First-principles data

| Formula | Space group | System | Functional | Capacity on filling it with Li [mAh/g] |
|---|---|---|---|---|
| Rb₂V(PO₄)₂ | P1̄, no. 2 | element: Li | derived from the filling of voids (a learned potential's choice of filling) | 64 |